DFT results

DFT-LDA gives rutile-type TiO$_{2}$ with 1 substitutional Mg on the Ti sublattice and 1 vacancy on the O sublattice per 8-formula-unit cell ((110) film strained to lattice-match IrO$_{2}$, minimum-energy configuration among those sampled, P1 space group) (remark: not checked against measurements; for one orientation of the dopants; the film keeps a shear from its dopants' order) an in-plane misfit strain from the basal lattice constant (tensile positive) of -2.74 % and an in-plane film strain due to the mismatch in c (positive if tensile) of 6.35 %.
DFT-LDA gives rutile-type TiO$_{2}$ with 2 substitutional Sc on the Ti sublattice and 1 vacancy on the O sublattice per 8-formula-unit cell (lowest arrangement found, (110) film clamped to the lattice of IrO2, space group Imm2) (remark: not checked against measurements; for one orientation of the dopants; the film keeps a shear from its dopants' order) an in-plane misfit strain from the basal lattice constant (tensile positive) of -3.40 % and an in-plane film strain due to the mismatch in c (positive if tensile) of 3.85 %.